DFT results

Sr2Cu3AlGe4 (space group P-4m2) by r2SCAN → 4p orbital population per Ge atom (occupied states) 3.4, band center ε_4p − E_F of occupied Ge states -2.89 eV